Computed values

1. a W vacancy in a stack of monoclinic HfO2(010) between W(110) electrodes with 5.6 more O per nm², in the electrode's outer plane at interface 1, at a site bonded to 1 O + 10 W, 9.4×10¹³ per cm²: r²SCAN (remark: one site in one model; not checked against measurements) formation energy at the electrode's Fermi level (against bcc W) 1.46 eV